First-principles data

We ran HSE06 on r2SCAN+rVV10 geometries on a free-standing (100) film of 6 cation layers cut from non-polar orthorhombic (Pbcn) HfO2 (indexed on a 4.9 × 5.7 × 5.2 Å cell, in-plane lattice relaxed, with areas as cut, bare) (remark: not checked against measurements; the k-mesh can miss a band edge) and found that its electron affinity E$_{vac}$ − E$_C$ (bulk E$_C$, avg. of both faces) is 2.59 eV.

When a free-standing (010) film of 2 cation layers cut from monoclinic (P21/c) Hf0.5Zr0.5O2 (Hf and Zr in alternate planes, bare) is calculated with one-shot HSE06 on r2SCAN+rVV10 orbitals and geometries (remark: not checked against measurements; it may have no barrier to the lower form; only metastable; the k-mesh can miss a band edge), the E$_{vac}$ − E$_{CBM}$(bulk) at the surface with the higher vacuum level is 3.01 eV and the bulk-based EA of the surface with the lower E$_{vac}$ is 2.76 eV.

We ran r2SCAN+rVV10 on a free-standing (001) film of 6 cation layers cut from tetragonal (P42/nmc) ZrO2 (indexed on a 3.6 × 3.6 × 5.2 Å cell, with 1 × (O replaced by 2 Cl) on each face per 26 Å² cell) (remark: not checked against measurements; it may have no barrier to the lower form; only metastable; the k-mesh can miss a band edge) and found that its electron affinity E$_{vac}$ − E$_C$ (bulk E$_C$, avg. of both faces) is 4.84 eV.